| formula | space group | case | method | result |
|---|---|---|---|---|
| Ca₂WMoO₆ | P2₁/c, No. 14 | - | r²SCAN+U | electron mass (along b) 1.3 m_e; electron mass (along a) 1.7 m_e; electron mass (normal to the ab plane) 7.6 m_e |
| La₃Ru₃Al | Cmcm, No. 63 | 99Ru Mössbauer spectrum | DFT-r2SCAN | mean isomer shift against Ru metal 0.02 mm/s |
| Co5Ni7 | Cmmm | - | DFT-r2SCAN | resistivity times mean free path along worst axis 9.57 ×10⁻¹⁶ Ω m²; spin polarisation of current 67 % |
| Mg₁₄VGa | Amm2, No. 38 | - | DFT-r2SCAN | nearest neighbours (Mg–V) 3.00 Å; nearest neighbours (Mg–Ga) 3.01 Å; nearest neighbours (Mg–Mg) 3.05 Å |